{"formula": "the first intermediate in the aqueous oxidation of the In-As bond of In(OH)2(H2O)-AsH2 (a cluster model of InAs) by H2O2 with H3O⁺", "case": "3 further explicit waters, etchant at 1 mol/L, its parts already together, multistep oxidation; at this point: with the bond whole and no new group other than water on the metal after the oxidant has split", "xc": "B3LYP-D4/C-PCM", "In-As bond distance (bond to the leaving group) [Å]": 2.615}
{"formula": "transition state 1 in the aqueous-phase In–As scission of the InAs model cluster In(OH)2(H2O)-AsH2 by HBr", "case": "3 further explicit waters, etchant at 1 mol/L, its parts already together, a path on which the metal first binds the new group; at this point: In-Br forms", "xc": "B3LYP-D4/C-PCM", "In-As bond distance (bond to the leaving group) [Å]": 2.584, "magnitude of the unstable-mode frequency [cm⁻¹]": 49, "bond-forming In–Br distance [Å]": 3.251, "attack angle relative to the bond to the leaving group [degrees]": 84}
{"formula": "third intermediate in the aqueous cleavage of the In-As bond of In(OH)2(H2O)-AsH2 (a cluster model of InAs) by acetic acid", "case": "3 further explicit waters, etchant at 1 mol/L, a path on which the metal first binds the new group; at this point: with the bond whole and a new group other than water on the metal", "xc": "B3LYP-D4/C-PCM", "In-As bond distance (bond to the leaving group) [Å]": 2.759}
{"formula": "intermediate in the aqueous oxidation of the In-As bond of In(OH)2(H2O)-AsH2 (a cluster model of InAs) by Br2", "case": "3 further explicit waters, etchant at 1 mol/L, multistep oxidation; at this point: with the bond whole and no new group other than water on the metal after the oxidant has split", "xc": "B3LYP-D4/C-PCM", "In-As bond distance (bond to the leaving group) [Å]": 2.931}
{"formula": "the intermediate in the aqueous oxidation of the In-As bond of In(OH)2(H2O)-AsH2 (a cluster model of InAs) by HO2⁻", "case": "3 further explicit waters, etchant at 1 mol/L, multistep oxidation; at this point: with the bond whole and no new group other than water on the metal after the oxidant has split", "xc": "B3LYP-D4/C-PCM", "In-As bond distance (bond to the leaving group) [Å]": 3.023}
{"formula": "the second transition state in the aqueous cleavage of the In-As bond of InCl2(H2O)-AsH2 (a cluster model of InAs) by HF", "case": "3 further explicit waters, etchant at 1 mol/L, a path on which the metal first binds the new group; at this point: H transfer", "xc": "B3LYP-D4/C-PCM", "In-As bond distance (bond to the leaving group) [Å]": 2.583, "magnitude of the unstable-mode frequency [cm⁻¹]": 691}
{"formula": "intermediate in the aqueous oxidation of the In-As bond of InCl2(H2O)-AsH2 (a cluster model of InAs) by H2O2", "case": "3 further explicit waters, etchant at 1 mol/L, multistep oxidation; at this point: with the bond whole and no new group other than water on the metal after the oxidant has split", "xc": "B3LYP-D4/C-PCM", "In-As bond distance (bond to the leaving group) [Å]": 2.689}
{"formula": "the first transition state in the aqueous cleavage of the In-As bond of InCl2(H2O)-AsH2 (a cluster model of InAs) by HCl", "case": "3 further explicit waters, etchant at 1 mol/L, its parts already together, a path on which the metal first binds the new group; at this point: In-Cl forms", "xc": "B3LYP-D4/C-PCM", "In-As bond distance (bond to the leaving group) [Å]": 2.592, "magnitude of the unstable-mode frequency [cm⁻¹]": 59, "bond-forming In–Cl distance [Å]": 3.133, "attack angle relative to the bond to the leaving group [degrees]": 85}